monoclinic ordered MoS₁.₅Se₀.₅ (P2₁/m, #11), uniaxially strained by +1% along [010]
functional: optB88-vdW
hole effective mass (harmonic mean over directions): 0.749 m₀